Simulation summary

gas-phase dissociative ionization e⁻ + GaMe(NHtBu) → Ga(NHtBu)⁺ + CH3 + 2 e⁻; CCSD(T)//ωB97X-D3(BJ) (remark: not checked against measurements); thermodynamic threshold energy at 0 K: 8.88 eV